DFT results

* rutile MnF2 [P42/mnm]: DFT (PBE) largest spin moment on one atom 4.441 μB [observed: ordered moment = 5 μB (rutile, for Mn)]